LAK with a full core hole on r2SCAN geometries predicts that an O atom (neighbours Zn at 1.94 Å (which has 4 O), Zn at 1.94 Å (4 O), In at 2.14 Å (6 O); 3.61 Å from the defect) at an O vacancy (charge 0; the missing O was bonded to 1 In and 3 Zn; nearest metals In at 1.8 Å, Zn at 1.9 Å, Zn at 2.1 Å, Zn at 2.7 Å and Zn at 3.7 Å) in amorphous phase of In-Ga-Zn-O with 5:1:6 cation stoichiometry (remark: such values missed their lab check; a learned potential made the glass) has an O K-edge absorption onset shift relative to the same atom without the defect of -0.08 eV and an O K-edge XAS centroid shift vs. the same atom in the defect-free structure of 0.34 eV.
r2SCAN with HSE06 band edges gives Mn_i in hafnium zirconate (space group Cmmm) (remark: a lower state may be missing; a further charge may be stable) a most positive thermodynamically stable charge state of 4 e and a lowest value of q among the stable charge states of -3 e.
HSE06 on r2SCAN geometries gives an O atom (bonded to 3 In at 2.04 to 2.09 Å) (the higher in coupling of 2 such) in In-Zn-O in the amorphous phase (In:Zn at. ratio 2:1) (non-defective cell, melt-quench realization 3) (remark: such values missed their lab check; a learned potential made the glass) a NQCC C_Q for ¹⁷O of 6.56 MHz.
optB86b-vdW on r2SCAN geometries predicts that Ge_i in trimolybdenum silicide (space group Pm-3n) (remark: not checked against measurements) has a Ge defect formation energy (reference: elemental bulk Ge) of 6.16 eV.
r2SCAN+rVV10 predicts that polar orthorhombic (Pca21) Hf0.5Zr0.5O2 with Al on 6.25% of the cation sites and compensating vacancies on 1.56% of the O sites ((001) film, +1% biaxial strain, Hf15Zr15Al2O63 SQS cell, homogeneous polarization switching via Pbcm with O crossing the cation planes) (remark: not checked against measurements) has a ferroelectric switching barrier of 156.4 meV per formula unit, a relative energy of the reversed state (initial state = 0, dopants not redistributed) of 11.5 meV per formula unit and a Ps = ΔP/2 along the c axis of 74.2 μC/cm2.
HSE06 gives C on O's site next to Mg on Hf's site in monoclinic HfO2 (space group P21/c) (charge 0, spin 1, on the O site with 3 Hf at a mean 2.08 Å, about C1 symmetry, nucleus: O with 3 Hf at 2.13 to 2.18 Å and 1 Mg at 2.29 Å, 2.68 Å from the atom with the most spin) (remark: the ground state is unsure) a l = 1 component of the spin population in the atom's PAW sphere of 0.026 electrons.
PBEsol ΔSCF on r2SCAN geometries gives an O atom (bonded to 1 Hf at 1.98 Å and 3 Ta at 2.06 to 2.49 Å; 1.1 Å from the defect's centre; 1.2 Å outside the electrode's outer plane) at an N vacancy (0.3 Å outside the electrode's outer plane) in a stack of TaN(001)/a-HfO2/TaN(001) stack with 4.8 extra O atoms per nm² (remark: atoms' shifts narrowly missed their lab check; one small model of the interface; the stack has a lower, rebuilt form; includes a wider rearrangement of the stack; atoms move off their sites; the shift's zero is unsure by a few tenths of an eV) a ΔBE(O 1s) vs. the defect-free a-HfO2 average at 3–5.5 Å from the metal of 0.35 eV, an initial-state component of the O 1s CLS vs. the mean line in defect-free a-HfO2 at 3–5.5 Å from the metal of 0.98 eV and a final-state (screening) contribution to the O 1s binding-energy shift with respect to the mean peak position 3–5.5 Å from the metal in amorphous HfO2 without the defect of -0.63 eV.
HSE06 predicts that an O monovacancy near the interface of Al2O3-capped, As-terminated In0.5Ga0.5As(001) (3.6 Å into the amorphous Al2O3 from interface 2, the lower As-terminated (001) face of In0.5Ga0.5As against Al2O3, at a site bonded to 3 Al) (remark: one site in one model) has an integrated spin density in charge state +2 of 0.00 Bohr magnetons and a smallest Al-Al interatomic distance across the vacant site (charge state +2) of 3.40 Å.
r2SCAN + T-matrix and Boltzmann transport gives Fe_Al in aluminium antimonide (space group F-43m) (charge state -1, 4 unpaired electrons, free-carrier scattering neglected, defect concentration 1 × 10²⁰ cm⁻³) (remark: this method missed its lab check on dopants that give free carriers; the defect's scattering is probably a little low; leaves out scattering by the defect's spin or reorientation) an average inverse relaxation time for phonon-defect scattering at 0.5 THz of 0.057 ns⁻¹, an average inverse relaxation time for phonon-defect scattering at 1 THz of 1.4 ns⁻¹, an average inverse relaxation time for phonon-defect scattering at 1.5 THz of 30 ns⁻¹, an average inverse relaxation time for phonon-defect scattering at 2 THz of 56 ns⁻¹ and an average inverse relaxation time for phonon-defect scattering at 3 THz of 34 ns⁻¹.
HSE06 on r2SCAN geometries predicts that an O atom (bonded to 3 In and 1 Ga at 2.04 to 2.32 Å) in amorphous In-Ga oxide (In:Ga = 2:1) (defect-free, quenched sample 6) (remark: such values missed their lab check; a learned potential made the glass) has a NQCC C_Q for ¹⁷O of -2.52 MHz.
r2SCAN-D4/SMD//B3LYP-D4 gives the cleavage of the Si–O bond by H3PO4 in water for the Si(OH)2F-OSi(OH)3 cluster model of SiO2 (etchant at 1 mol/L, no additional explicit waters, associative path) (remark: this method missed its lab check) a ΔGPC relative to isolated reactants (T = 25 °C) of 11.8 kJ mol⁻¹.
RPBE//rev-vdW-DF2 gives the cleavage of adsorbed N2H4 into 2 surface-bound NH2 fragments on the (110) surface of molybdenum already carrying 2.3 acetylacetonate groups per square nanometer (1.75 nm² cell, acac: acetylacetonate) (remark: the layer rearranges into a lower form than its reference; the layer has a lower arrangement that the search missed) a reverse activation barrier from the separately adsorbed products of 2.72 eV.
r2SCAN predicts that Be_Ga–Zn_Ga in wurtzite gallium mononitride (space group P63mc) (minimum-energy configuration at every charge state) (remark: not checked against measurements) has a relaxation volume in charge state -1 with the Fermi level at the valence band maximum of -5.6 Å3, an Ω_rel for q = -1 with EF at the conduction-band minimum of -11.4 Å3, a linear strain dependence of the formation energy under in-plane biaxial tension on (001), defect charge -1, Fermi level pinned at the valence band edge of 158 meV/%, a strain derivative of the defect formation energy for uniaxial stress along [100] (tensile strain positive), charge state -1, EF at the VBM, minimum over defect orientations of 26 meV/% and a formation energy change per unit tensile strain under [100] uniaxial stress, highest value over orientations, q = -1, EF at the valence band maximum of 67 meV/%.
DD-PBE0 on HSE06 geometries predicts that Se_P–V_P in zincblende indium monophosphide (space group F-43m) (charge +1, spin 1/2, about C1 symmetry, nucleus: Se with 4 In at 2.67 to 3.10 Å, part of the defect, 6.17 Å from the atom with the most spin) (remark: this charge is never the stable one; the isotropic part lacks core polarization) has a selenium-77 isotropic hfcc of 142 MHz and an axial part b of the ⁷⁷Se hyperfine interaction (A∥ = a_iso + 2b) of 4.68 MHz.
harmonic transition-state theory on RPBE//rev-vdW-DF2 gives the reaction Hf(NH2)Cl4* → Hf(HCl)(NH)Cl3* on Hf/N-terminated HfN(100) (remark: no saddle was found on the path) a decadic logarithm of the forward rate coefficient in s⁻¹ at 200 °C of -3.5, a decadic logarithm of the forward rate coefficient in s⁻¹ at 300 °C of -0.3 and a decadic logarithm of the forward rate coefficient in s⁻¹ at 400 °C of 2.0.
HSE06 predicts that a vanadium dopant on a Hf site in hafnium(IV) silicate (space group I41/amd) (charge -1, spin 1, about Cs symmetry, nucleus: Hf with 8 O at 2.10 to 2.29 Å, 3.52 Å from the atom with the most spin) (remark: hardly checked against measurements for such a metal; the isotropic part lacks core polarization) has a ¹⁷⁷Hf principal hyperfine coupling constant (smallest in magnitude) of 2.70 MHz, a ¹⁷⁷Hf A-tensor eigenvalue of intermediate magnitude of 2.83 MHz and a ¹⁷⁷Hf A-tensor eigenvalue of largest magnitude of 3.38 MHz.